First-principles data

At the DFT (r2SCAN) level, Co₃Pd₂ (P3m1, #156) shows a mean density of states in a window of roughly ±0.4 eV centred on EF of 0.787 states/eV per atom, a degree of spin polarisation around EF of -66.40 % and a maximum spin magnetic moment on a single atom of 2.179 μB. According to TM, AlCNbZr (P3̄m1, #164) has a mean density of states in a window of roughly ±0.4 eV centred on EF of 0.385 states/eV per atom. According to DSH, V_H⁰ (site 3 of 3) in CaH₄KRb (I4mm, #107) (35-atom cell) has a calculated width of the largest electronic gap close to EF of 3.006 eV, a calculated E_LUMO − E_HOMO of 2.790 eV, a total spin moment per cell of 1 μB and a maximum spin magnetic moment on a single atom of 0.041 μB. At the TASK level, Mg2Ga4SnGeN8 (Amm2) shows a median of the optical transition energies of 8.541 eV. At the r2SCAN+SOC level, a Mo₂Nb₃W(001) slab (Imma, #74) (13.6 Å film) (remark: doubtful: it includes the strain energy of another functional's geometry) shows a surface energy per unit area of 2.86 J/m^2. According to hybrid DFT (HSE06), the (110) surface of Co2PtPd (P4/mmm) (7.5 Å film) (remark: doubtful: the cells may be in different spin or electronic states, so their differences needn't come from the stated change) has a mean density of states in a window of roughly ±0.2 eV centred on EF of 0.283 states/eV per atom, a degree of spin polarisation around EF of -37.14 % and a maximum spin magnetic moment on a single atom of 2.608 μB. According to BEEF-vdW, Ag₈HfSc₁₀Zr (I4/mmm, #139) has a mean density of states in a window of roughly ±0.4 eV centred on EF of 1.167 states/eV per atom. According to DFT-PBEsol, As substituting for Au in Au (Im-3m) (1 in 32) has a mean density of states in a window of roughly ±0.4 eV centred on EF of 0.305 states/eV per atom.